Computed values

amorphous InGaZnO4, Ga atom (bonded to 4 O at 1.81 to 1.86 Å), defect-free, quenched sample 7 / LAK on r²SCAN geometries (remark: such values missed their lab check; a learned potential made the glass) / quadrupole coupling C_Q of ⁷¹Ga: -12.5 MHz
amorphous Ga2O3, Ga atom (bonded to 4 O; to 5 O without the defect; 3.67 Å from the defect) at an O vacancy holding one H (charge +1; as H on metal; the missing O was bonded to 3 Ga; nearest metals Ga at 1.7 Å, Ga at 1.9 Å, Ga at 2.1 Å, Ga at 3.3 Å and Ga at 3.4 Å) / DFT-r2SCAN (remark: such values missed their lab check; a learned potential made the glass) / quadrupole coupling C_Q of ⁷¹Ga: 17.4 MHz / field-gradient asymmetry η: 0.25
amorphous oxide with a metal composition of In:Ga:Zn = 1:3:2, Ga atom (bonded to 5 O at 1.86 to 2.21 Å), pristine structure from quench run 3 / DFT-r2SCAN (remark: such values missed their lab check; a learned potential made the glass) / quadrupole coupling C_Q of ⁷¹Ga: 13.7 MHz / field-gradient asymmetry η: 0.86
amorphous gallium zinc oxide with an atomic Ga:Zn ratio of 1:2, Ga atom (bonded to 4 O at 1.80 to 1.87 Å) (the 2nd highest in coupling of 3 such), pristine structure from quench run 2 / LAK on r²SCAN geometries (remark: such values missed their lab check; a learned potential made the glass) / quadrupole coupling C_Q of ⁷¹Ga: -9.3 MHz